Simulation summary

Crystal; Symmetry; Functional; Computed smallest direct gap [eV]; Computed SOC-corrected band gap [eV]; Computed min. direct gap (incl. SOC) [eV]
RbTlCl2 (rubidium thallium chloride); No. 123; HSE06; 3.60; 2.69; 3.28